{"compound": "W4C3", "space_group": "R-3m", "method": "PBEsol", "elastic constant C33 [GPa]": 548.9, "elastic constant C44 [GPa]": 158.9, "Poisson's ratio (Hill average)": 0.309, "longitudinal speed of sound in a polycrystal [km/s]": 5.793, "transverse speed of sound in a polycrystal [km/s]": 3.044, "elastic Debye temperature [K]": 453.2}
{"compound": "pyrite-type lead dioxide", "system": "uniaxial [111] strain of +2%", "method": "PBEsol", "energy relative to the unstrained cell [meV/atom]": 2.770, "uniaxial stress, positive in tension [GPa]": 3.603}